When a shorted thin-film capacitor of wurtzite-structured Al0.67Sc0.33N(0001) with Ti-terminated TiN(111) as top and bottom electrodes (8 cation planes thick, ordered alloy with zigzag chains of the rarer cation, rock-salt TiN strained to fit the film, single domain, with Mg in place of all the outermost cations at its top interface, polarized away from the top interface) is calculated with r²SCAN+rVV10 (remark: not checked against measurements), the bulk ⟨Δz⟩ (mean out-of-plane polar cation–anion offset) is 0.50 Å.